Calculated properties

| crystal | symmetry | case | functional | remark | result |
|---|---|---|---|---|---|
| NiSi | No. 62 | randomly distributed substitutional Ir on Ni sites, 12.0 per 100 lattice sites, or 24% of the Ni sites | r2SCAN on PBEsol geometries | - | estimated relative weight of Ni states in the Fermi-level PDOS 65 %; estimated relative weight of Si states in the Fermi-level PDOS 17 %; estimated relative weight of Ir states in the Fermi-level PDOS 18 % |
| Al | No. 225 | randomly distributed substitutional Ti on Al sites, 5.8 per 100 lattice sites | r2SCAN on PBEsol geometries | - | estimated relative weight of Al states in the Fermi-level PDOS 55 %; estimated relative weight of Ti states in the Fermi-level PDOS 45 % |
| Co | P63/mmc | randomly placed interstitial N atoms, 12.0 per 100 lattice sites, begun with parallel moments | DFT (PBEsol) | - | estimated relative weight of Co states in the Fermi-level PDOS 99 %; estimated relative weight of N states in the Fermi-level PDOS 1 % |
| Cu | Fm-3m | randomly placed F atoms on Cu sites, 2.9 per 100 lattice sites | r2SCAN on PBEsol geometries | many defects may have changed form on relaxing | estimated relative weight of Cu states in the Fermi-level PDOS 99 %; estimated relative weight of F states in the Fermi-level PDOS 1 % |
| ScAl3 | No. 221 | randomly distributed substitutional W on Al sites, 2.9 per 100 lattice sites, or 4% of the Al sites | r2SCAN on PBEsol geometries | - | estimated relative weight of Sc states in the Fermi-level PDOS 59 %; estimated relative weight of Al states in the Fermi-level PDOS 25 %; estimated relative weight of W states in the Fermi-level PDOS 16 % |
| W | No. 229 | randomly distributed substitutional Ru on W sites, 3.0 per 100 lattice sites | r2SCAN on PBEsol geometries | - | estimated relative weight of W states in the Fermi-level PDOS 91 %; estimated relative weight of Ru states in the Fermi-level PDOS 10 % |
| structurally amorphous Ni36Al24C40 | - | melt-quenched | r2SCAN on PBEsol geometries | some light atoms bonded to each other; not fully relaxed; a learned potential made the glass | rough Ni-derived fraction of the atom-projected DOS at the Fermi level 78 %; rough Al-derived fraction of the atom-projected DOS at the Fermi level 5 %; rough C-derived fraction of the atom-projected DOS at the Fermi level 17 % |
| AlNi | No. 221 | randomly distributed substitutional Rh on Ni sites, 11.8 per 100 lattice sites, or 24% of the Ni sites | r2SCAN on PBEsol geometries | - | estimated relative weight of Ni states in the Fermi-level PDOS 71 %; estimated relative weight of Al states in the Fermi-level PDOS 7 %; estimated relative weight of Rh states in the Fermi-level PDOS 22 % |